Task: estimate the DD-RSH-CAM result for Ba2CPNBr2 (Cm).
Answer: calculated bandgap energy 4.7 eV

Task: estimate the r2SCAN+D3(BJ) result for ordered Ga0.5Al0.25In0.25Se0.5S0.5 (P3m1) (2:2 superlattice).
Answer: formation energy per atom -0.8 eV/atom

Q: What does BEEF-vdW give for CrFeIrPt (Pmm2) (1:1 superlattice) (remark: not the ground state)?
A: The magnetization M is 1.5 μB/atom.

Q: What does MVS give for LaCo (P63/mmc) (remark: doubtful)?
A: The magnetization M is 0.2 μB/atom.

Task: estimate the DFT-PBEsol result for Co4Ag (R-3m).
Answer: density of electronic states g(E) within roughly 0.4 eV on either side of the Fermi level 0.970 states/eV per atom, spin polarization ratio near the Fermi energy -65.84 % and largest atomic spin magnetic moment 1.728 μB

Q: What does DFT-r2SCAN give for Y3ZrIr2Rh2 (P4mm) (2:2 superlattice)?
A: The atomic volume is 19 Å³/atom.

Task: estimate the EAM (force field) result for Co4Pd (Immm).
Answer: Debye temperature from elastic constants 352.3 K

Q: What does TM give for YGaSi2 (P4/mmm)?
A: The density of electronic states g(E) within roughly 0.4 eV on either side of the Fermi level is 0.392 states/eV per atom.

Q: What does HSE12 give for Ga3AsSb2 (F222)?
A: The density of electronic states g(E) within roughly 0.4 eV on either side of the Fermi level is 0.313 states/eV per atom.

Task: estimate the DFT-PBEsol result for VRu2Zn (Fm-3m).
Answer: atomic volume 13 Å³/atom

Task: estimate the SevenNet-l3i5 (machine-learned potential) result for Mn2Mo2Fe (P4/m) (1 + 1 superlattice).
Answer: bulk modulus K 220 GPa

Q: What does r2SCAN+D3(BJ) give for a sheet of WSTe (two layers, parallel, S over Te) (remark: doubtful)?
A: The E_vac − E_VBM is 3.1 eV.